r²SCAN gives NaLiB4O7 (Fdd2) an atomic volume of 9 A^3/atom.
r²SCAN predicts that orthorhombic YMgAl (Imma) has a plasma frequency ω_p of 4.07 eV, an rms Fermi velocity ⟨v_F²⟩^(1/2) of 4.84 ×10⁵ m/s, a figure of merit ρ_0λ of 15.3 ×10⁻¹⁶ Ω m², a lowest free-carrier plasma energy of 3.80 eV, a Drude plasma energy (maximum over directions) of 4.54 eV and a ρλ product along the best axis of 12.7 ×10⁻¹⁶ Ω m².
r²SCAN gives monoclinic Au8In2Al (C2/m) an optical dielectric constant (real part, 633 nm) of -19 and an imaginary part of the dielectric function at 633 nm of 12.
r²SCAN predicts that hexagonal BaSrPt8B2 (P6/mmm) has an atomic volume of 17 A^3/atom.
r2SCAN+U+rVV10 predicts that trigonal KMgCrBr6 (P-31c) has a valence-band effective DOS at 300 K of 7e+20 per cm³, a VB1–VB2 splitting in the spin channel of the VBM of 0.00 eV and a magnitude of the VBM offset between spin channels of 0.10 eV.
r²SCAN predicts that BaMg2Ag3 (Cmcm) has a plasma frequency ω_p of 3.68 eV, an rms Fermi velocity ⟨v_F²⟩^(1/2) of 5.30 ×10⁵ m/s, a figure of merit ρ_0λ of 20.9 ×10⁻¹⁶ Ω m², a lowest free-carrier plasma energy of 3.14 eV, a Drude plasma energy (maximum over directions) of 4.04 eV and a ρλ product along the best axis of 18.4 ×10⁻¹⁶ Ω m².
r²SCAN gives hexagonal Y3Mg3RhIrCu (P-6) an electric field gradient (EFG) V_zz at rhodium nuclei of 5.95 ×10²¹ V/m², a η_Q(Rh) of 0.00, an electric field gradient (EFG) V_zz at copper nuclei of 1.44 ×10²¹ V/m², a η_Q(Cu) of 0.00, a Cu quadrupolar coupling magnitude of 7.66 MHz and a Cu NQR frequency ν_NQR (highest line) of 3.83 MHz.
r²SCAN predicts that Hf2Ir5Ga (Pbam) has an atomic volume of 15 A^3/atom.